{"formula": "the reaction Ru(CH2CHCH2)2(cod)* + H* → Ru(CH2CHCH2)(cod)* + CH3CHCH2* on Ru(0001)", "case": "cod: 1,5-cyclooctadiene", "xc": "rev-vdW-DF2", "dTS(Ru-C), breaking bond [Å]": 2.65, "length of the forming C-H bond in the transition state [Å]": 1.40, "magnitude of the imaginary vibrational wavenumber at the saddle point, slab kept rigid [cm-1]": 717, "q_Bader(ads) at the TS [e]": -0.04, "ZPE correction to Ea,fwd [eV]": -0.08}